With transition-state theory on RPBE//r²SCAN+rVV10, we obtain for the reaction Ta-O-H* + ZnEt2 → Ta-O-ZnEt* + C2H6 (next cycle's ligand exchange; following O-H* + TaCl5 → O-TaCl4* + HCl and then O-TaCl4* + H2O → O-TaCl3(OH)* + HCl and then O-TaCl3(OH)* + H2O → O-TaCl2(OH)2* + HCl and then O-TaCl2(OH)2* + H2O → O-TaCl(OH)3* + HCl and then O-TaCl(OH)3* + H2O → O-Ta(OH)4* + HCl; the grafted Ta is bonded to one O and one OH of the surface) on α-cristobalite SiO₂(101) with a single-silanol density of 4.9 nm⁻² (A_cell = 1.63 nm²) (remark: r2SCAN+rVV10 missed its lab check on barriers) a log10 of the rate of crossing the barrier in s⁻¹ (from the gas at 1 Torr, per free site, 200 °C) of -9.5, a log10 of the rate of crossing the barrier in s⁻¹ (from the gas at 1 Torr, per free site, 300 °C) of -7.9 and a log10 of the rate of crossing the barrier in s⁻¹ (from the gas at 1 Torr, per free site, 400 °C) of -6.7.